| crystal | space group | system | functional | work function [eV] |
|---|---|---|---|---|
| Mg2Rh3Bi | P-3m1 | (01-12) surface plane | r²SCAN | 4.32 |
| VGe2 (vanadium digermanide) | P6222 | (11-20) surface plane | r²SCAN | 4.19 |